c-Si, nitrogen at a substitutional site, neutral, 1 unpaired electron, N relaxed off the site | HSE06 (partly with r²SCAN force constants) + T-matrix and Boltzmann transport (remark: the same calculation in r2SCAN missed its lab check; leaves out scattering by the defect's spin or reorientation; from a small supercell, whose images affect the defect strongly) | lattice thermal conductivity (LTC) with 1 × 10^17 defects/cm^3 at T = 300 K: 174 W m-1 K-1 | phonon heat conductivity for 1 × 10¹⁸ defects per cubic centimetre at 300 K: 171 W m-1 K-1 | κph (T = 300 K, n_def = 1 × 10¹⁹ cm⁻³): 152 W m-1 K-1 | kph (300 K, defect conc. 1e20 cm⁻³): 92.7 W m-1 K-1 | κL at 300 K with 1 × 10²¹ defects/cm³: 37.2 W m-1 K-1
the gas-phase oxidative addition PtCl2(CO)2 + SiH2Cl2 → PtH(SiHCl2)Cl2(CO)2 | ωB97X-D3(BJ) | silicon–hydrogen distance across the broken bond in the product: 2.80 Å | Mayer bond order (MBO) of the cleaved Si–H bond in the product: 0.04 | newly formed Pt–Si bond distance in the product: 2.33 Å | Pt-Si Mayer BO (bond formed, product): 0.77 | newly formed Pt–H bond distance in the product: 1.56 Å | Pt-H Mayer BO (bond formed, product): 0.79
hydroxylated monoclinic HfO2(-111) surface (2.3 terminal OH/nm², 2.3 bridging OH/nm²), surface O atom (bonded to Mo of the adsorbate; accepting an H bond from O; 0.8 Å above the adsorbate-free surface's top heavy atom) beside the adsorbed product of the step O-H* + MoCl5 → O-MoCl4* + HCl, coverage 0.76 per nm² | r²SCAN+rVV10 (remark: the product may have lower forms) | surface–adsorbate O–Mo bond length: 1.68 Å | accepted H-bond length (H···acceptor, O donor): 1.71 Å
amorphous SiO2 with 4.1 OH/nm², HfCl4 adsorbed on a full inhibitor layer of trimethoxy(phenyl)silane (bound by SiPh(OMe)3 + H* → SiC8H11O2* + CH4O; 2.1 per nm²), less one molecule per cell,, 1.45 nm² cell, gas at 10 Pa | transition-state theory on HSE06-D3(BJ)//r²SCAN+rVV10 (remark: not checked against measurements; one patch of a glass that a learned potential made; the reference layer relaxed to a lower form; the slab has a lower form; with estimated vibrations) | log10(θ) at adsorption-desorption equilibrium for the intact molecule, 250 °C, reactions ignored: -0.1